NbPtGa (F-43m) by PBEsol (remark: without LO-TO splitting) => top zone-centre optical mode 215 cm^-1
monoclinic CaMgSe3Sr (No. 15) by HSE06 (remark: without LO-TO splitting) => top zone-centre optical mode 249 cm^-1
orthorhombic NiV2 (No. 69), ε_biax = +2% in the (010) plane, all other strains zero by r2SCAN (remark: without LO-TO splitting) => top zone-centre optical mode 272 cm^-1
monoclinic Ca2GeSe4Sn (No. 10), biaxial ε∥ = -0.75%, (001) plane by MACE-MPA-0 (machine-learned potential) (remark: without LO-TO splitting) => top zone-centre optical mode 202 cm^-1
orthorhombic CaCuLaNi (No. 38) by PET-OMat-S (machine-learned potential) (remark: without LO-TO splitting) => top zone-centre optical mode 178 cm^-1
rhombohedral Al2N5Sc2Y (No. 160), biaxial ε∥ = +3%, (0001) plane by r2SCAN (remark: without LO-TO splitting) => top zone-centre optical mode 680 cm^-1
rhombohedral BaSrTe2 (No. 160) by r2SCAN (remark: without LO-TO splitting) => top zone-centre optical mode 141 cm^-1
orthorhombic Ag2Cu2LaLuZn6 (No. 44) by SevenNet-l3i5 (machine-learned potential) (remark: without LO-TO splitting) => top zone-centre optical mode 226 cm^-1